crystal & symmetry & case & method & remark & result \\
\hline
amorphous-phase InGaZnO$_4$ & - & O atom (neighbours Zn at 2.04 Å (which has 4 O), In at 2.08 Å (5 O), Zn at 2.09 Å (4 O), In at 2.11 Å (5 O); 2.75 Å from the defect) at an O vacancy (charge 0; the missing O was bonded to 2 In and 1 Zn; nearest metals Zn at 1.7 Å, In at 1.8 Å, In at 2.2 Å, Zn at 2.7 Å and Zn at 3.1 Å) & r²SCAN ΔSCF & not checked against measurements; a learned potential made the glass & O 1s BE shift vs. mean O BE of the defect-free film -0.36 eV \\
iridium atom replacing molybdenum in a free-standing 2H-MoTe$_2$ monolayer & - & - & rev-vdW-DF2 & not checked against measurements & formation energy in the neutral charge state with chemical potentials from fcc Ir and bcc Mo 1.71 eV \\
BN & F$\bar{4}$3m, #216 & tin atom occupying a boron lattice site (Sn$_{B}$), q = +1, n$_{def}$ = 1 × 10²⁰ cm⁻³, no scattering by free carriers & PBEsol (partly with r²SCAN force constants) + T-matrix and Boltzmann transport & the same calculation in r2SCAN missed its lab check on dopants that give free carriers; from a small supercell, whose images affect the defect strongly & mean phonon-defect scattering rate at 3 THz (mass perturbation only) 2.8 ns⁻¹; mean phonon-defect scattering rate at 4 THz (mass perturbation only) 14 ns⁻¹; mean phonon-defect scattering rate at 6 THz (mass perturbation only) 620 ns⁻¹; mean phonon-defect scattering rate at 8 THz (mass perturbation only) 250 ns⁻¹; mean phonon-defect scattering rate at 12 THz (mass perturbation only) 65 ns⁻¹; mean phonon-defect scattering rate at 16 THz (mass perturbation only) 61 ns⁻¹ \\
single gas-phase pair of neutral I and Lu atoms & - & lowest-energy spin-unrestricted solution found & scalar-relativistic r²SCAN & - & excess of α over β electrons at an interatomic distance of 2.2 Å 0.00; excess of α over β electrons at an interatomic distance of 2.4 Å 0.00 \\
Si dangling bond (backed by three N) with added Cl near the interface of SiO2 on Si3N4 & - & 6.8 angstroms inside the Si$_3$N$_4$ (amorphous) from interface 1 & TASK & one site in one model; one charge is only metastable; the glass itself may hold the carrier; a lower structure may be missing; the passivant doesn't stay bonded at the defect; the defect moves or rebonds away from this site; the same calculation in HSE06 missed its lab check & Fermi level above the amorphous Si$_3$N$_4$ VBM at which charge states +2 and 0 have equal formation energy -0.06 eV \\
W-doped Ti(0001) (one substitutional dopant, site 2.2 Å below the surface) & - & - & r²SCAN+rVV10 on rescaled rev-vdW-DF2 geometries & the same calculation in rev-vdW-DF2 missed its lab check on pure metals; magnetic, but relaxed without spin; reference state: magnetic, but relaxed without spin & E$_{segr}$ from a like site at 4.5 Å depth to this site (negative if exothermic) -0.10 eV \\
clean (100) surface of TiN & - & reaction [CH3S]* + Ru(tmm)(CO)3 → [CH3S]Ru(tmm)(CO)2* + CO (Ru(tmm)(CO)3 = tricarbonyl(trimethylenemethane)ruthenium) at a full inhibitor layer of methanethiol (bound by MeSH → CH3S* + ½ H2; 6.2 per nm²), less one molecule per cell,, 1.78 nm² slab cell, gas phase at 10 Pa & transition-state theory on rev-vdW-DF2//r²SCAN+rVV10 & not checked against measurements; an unconfirmed saddle; with estimated vibrations & log10 of the net rate per site in s⁻¹ at 150 °C, for this reaction in the absence of competing ones -22.1; log10 of the net rate per site in s⁻¹ at 250 °C, for this reaction in the absence of competing ones -18.3; log10 of the net rate per site in s⁻¹ at 350 °C, for this reaction in the absence of competing ones -15.8 \\
initially bare NiSi(010) surface (Pnma, shortest axis b) at an adsorbed Br coverage of 14.2 nm⁻² & - & reaction 1/2 Br2(g) → Br(surface), surface unit cell of 1.13 nm² & rev-vdW-DF2//r²SCAN+rVV10 & not checked against measurements; a rebuilt layer, which a real surface needn't reach; the starting surface has a lower form & average reaction energy from zero to this coverage -1.27 eV; ΔE$_r$ averaged over the coverage interval starting at 10.6 nm⁻² and ending at this coverage -0.73 eV \\